Simulation summary

When LiScSn2O6 (space group R3) (uniaxial ε_[0001] = +2.4%, ε_⊥ = 0) is calculated with DFT-HSE06, the minimum optical phonon frequency ω_min at the Γ point (imaginary modes negative) is 143.8 cm^-1.
When Ti2MnIn (space group Cmmm) is calculated with DFT-HSE06, the mean atomic volume is 15.8 Å³/atom.
When ordered FeSi0.25Ge0.75 (space group Im-3m) is calculated with TPSS, the mean atomic volume is 11.4 Å³/atom.
When Sc4In3N7 (space group R3m) is calculated with BEEF-vdW, the mean atomic volume is 12.2 Å³/atom.
When SrFeCoSi2 (space group I-4m2) is calculated with MS-B86bl, the heat of formation is -0.32 eV/atom.
We ran DFT-r2SCAN on aluminum orthoniobate (space group P2/c) (under biaxial strain of -2% in the (100) plane) and found that its ε(0) is 20.4. Experiment gives unstrained AlNbO4 (C2/m) a static permittivity of 12 (ceramic, at microwave frequency).
When TeSe2 (space group C2/m) (uniaxial ε_[001] = +2%, ε_⊥ = 0) is calculated with r2SCAN+D3(BJ), the E_strain is 2.599 meV per atom and the uniaxial stress (tension positive) is 1.475 GPa.
When B5N2P2As (space group Cm) is calculated with DFT-r2SCAN, the average distance from P to its 4 nearest neighbors is 1.940 Å.
When Zr2Au3In2 (space group R-3m) is calculated with DFT-r2SCAN, the heat of formation is -0.41 eV/atom.
We ran DFT-PBEsol on Sr2Zn2Al (space group Immm) and found that its mean atomic volume is 25.5 Å³/atom.
We ran DFT-PBEsol on ordered Sn0.125Si0.875 (space group Cm) (under biaxial strain of +0.8% in the (001) plane) (remark: without LO-TO splitting) and found that its maximum zone-center phonon frequency (no LO-TO splitting) is 493 cm^-1.
When ScRhZnAu (space group Pmmm) is calculated with DFT-r2SCAN, the volumetric mass density is 10.70 g/cc, the average distance from each atom to its closest neighbor is 2.728 Å, the lattice constant a is 3.742 Å, the unit-cell parameter b is 3.971 Å, the lattice parameter c is 4.285 Å and the mean distance between the zinc site and the 12 closest atoms is 2.831 Å.
When FeRhAl2 (space group P4/mmm) is calculated with DFT-r2SCAN, the heat of formation is -0.65 eV/atom.
We ran DFT-PBEsol on Cd3Hg3S2Se4 (space group P3m1) and found that its mean atomic volume is 27.3 Å³/atom.
We ran DFT-r2SCAN on CoNiGe2Si2 (space group R-3m) and found that its ρ_ab (phonon-limited, 300 K) is 8.643 micro-ohm cm, its ρ_c (phonon-limited, 300 K) is 10.47 micro-ohm cm, its λ_e-ph is 0.240 and its mean free path l_e of conduction electrons at room temperature is 18.82 nm.
We ran PET-OMat-S+D3(BJ) (machine-learned potential) on InSbS2Se (space group P21/m) and found that its mean atomic volume is 25.4 Å³/atom.